Calculated properties

SevenNet-l3i5 (machine-learned potential) predicts that RuZrN2 in P-3m1 has a volume of 11.7 Å³ per atom. PW91 gives In6P3As2Sb in P3m1 a volume of 29.5 Å³ per atom.